First-principles data

a RbPaO$_3$(210) slab (space group Pm$\bar{3}$m) was studied in r2SCAN+rVV10, where its surface energy γ equals 1.31 J m⁻².
Within DFT (r2SCAN), HfSiAs (space group P4/nmm) is found to have a shear modulus μ of 87 GPa and a Young modulus of 213 GPa.